When cation-codoped polar orthorhombic HfO2 containing Sc (6.25% of cation sites) and Ta (6.25% of cation sites) (no applied stress, one quasirandom Hf28Sc2Ta2O64 supercell, single-domain homogeneous reversal, Pbcm-mediated, O crossing from one side of the cation planes to the other) is calculated with r2SCAN+rVV10 (remark: not checked against measurements), the activation barrier for ferroelectric switching is 161.0 meV per formula unit, the energy difference between the reversed and initial states at fixed dopant positions is 0.6 meV per formula unit and the spontaneous polarization Ps (half the switched charge along c) is 68.1 μC/cm². When a Zr atom (bonded to 4 Cl, and to O of the surface) of intact adsorbed ZrCl4 on O-terminated TiN(111) (1 ML of O on the sites of the next N layer, with H on one third of the O atoms) (adsorbed at an areal density of 1.08/nm²) is calculated with r2SCAN ΔSCF on r2SCAN+rVV10 geometries (remark: its lab check passed, but had no case like this; an idealized termination; its calibration, in a metal, may not carry over; less sure for a transition metal in a compound), the binding energy of the Zr 3d5/2 photoemission line (zero at the Fermi level, calibrated using one measured line) is 181.64 eV.